amorphous SiO2 with 1.4 free OH per nm², etch step (*O)3SiF + HF(g) → (*O)2SiF2 + *OH (HF breaking the Si-O back bond, with a neighbouring group of the surface as the proton's relay), at the Si that starts bonded to F at 1.58, O at 1.62, O at 1.64 and O at 1.66 Å, whose 1.62 Å bond breaks, 1.45 nm² cell by HSE06-D3(BJ)//r2SCAN+rVV10 with a ωB97M-V cluster correction (remark: r2SCAN+rVV10 missed its lab check on barriers; one patch of a glass that a learned potential made; one site of one small amorphous model; the surface is metastable, as it has a lower form) => activation barrier (from the adsorbed state) 1.66 eV, transition-state energy (relative to the separated reactants) 1.28 eV, reverse barrier 2.49 eV
otherwise H-covered Si(001) with a (2×1) reconstruction, reaction Cl* + H* → HCl(g) (recombinative desorption) with one atom from each of two neighbouring top atoms that aren't dimerised (SiH-Cl and GeH-H), slab model with a 2.36 nm² lateral cell by rev-vdW-DF2//r2SCAN+rVV10 (remark: r2SCAN+rVV10 missed its lab check on barriers; a lower path may exist) => activation barrier 1.82 eV, reverse barrier (from the adsorbed products) 1.23 eV